| formula | case | method | remark | silicon partial atomic charge (IAO scheme, ground state) [e] |
|---|---|---|---|---|
| HfO$_2$/SiO$_2$/Si(110) | Si atom (bonded to 3 Si at 2.37 to 2.39 Å; 3.8 Å from the defect's centre; 0.3 Å into the Si from the Si/SiO2 interface at the channel's lower face) at interstitial H (charge -1; 2.3 Å into the amorphous SiO2 from the SiO2/HfO2 interface nearest the channel's lower face) in a stack | DFT-HSE06 | one small model of the interface; a bond of the stack has broken | -0.36 |
| SiO2 on Si(110) (model 2) | Si atom (bonded to 4 O at 1.61 to 1.63 Å; 0.4 Å into the amorphous SiO2 from the interface) in a stack | DFT-HSE06 | one small model of the interface | 1.82 |